compound	case	theory	remark	result
gaseous (N,N'-diisopropylacetamidinato)copper dimer ([Cu(iPr-amd)]2)	Cu atom (bonded to 2 N; one of 2 alike), isolated molecule	r²SCAN ΔSCF on r²SCAN+rVV10 geometries	its lab check passed, but lacked some of these elements; its calibration, in a metal, may not carry over; less sure for a transition metal in a compound	Cu 2p3/2 XPS binding energy on the vacuum scale with single-line experimental calibration 937.50 eV
Si-for-Ti substitution in a monoclinic HfO2(010) stack with TiN(001) electrodes on both sides	in the electrode's outer plane at interface 1, at a site bonded to 5 N + 1 O, 9.4×10¹³ per cm²	DFT-HSE06	one site in one model; a hybrid's energy for a metal is a doubtful reference; not checked against measurements	energy of formation with respect to silicon and hexagonal close-packed titanium, evaluated at the electrode Fermi level 3.65 eV